Computed values

At the DD-PBE0 on HSE06 geometries level, a defect pair of Sc at the Si position and a C vacancy (Sc_Si–V_C) in 4H-SiC [P63mc] (4H polytype, charge -2, spin 1/2, on the hexagonal site of C and the quasi-cubic site of Si, about Cs symmetry, nucleus: Si with 3 C at 1.90 to 1.95 Å, 2.73 Å from the atom with the most spin, mean of 2 alike) (remark: the isotropic part lacks core polarization) shows a ²⁹Si Fermi contact term of -259 MHz and a silicon-29 dipolar hyperfine coupling constant (A∥ − A_iso)/2 of -24.9 MHz.